Calculated properties

crystal  functional  remark  result
CaZrO3 (100) on ML WS2  r2SCAN+rVV10  this method missed its lab check  static permittivity of the film's bulk crystal along the normal 28.4; electronic permittivity of the film's bulk crystal along the normal 4.32
Fm-3m Ni(100) on R3c LiNbO3(11-20)  r2SCAN+rVV10  -  shortest distance across 1.89 Å
Au (110) contact to ML WSSe (Se side down)  r2SCAN+rVV10  -  unrelaxed work of separation 0.719 J/m²; spacing 2.673 Å; work function of the contact 5.079 eV; change of vacuum level on adding the sheet -0.159 eV
a-Nd2Zr2O7 on a 4H-SiC substrate  DFT (r2SCAN)  a learned potential made the glass  insulator density 5.946 g/cm³; insulator's optical permittivity 4.199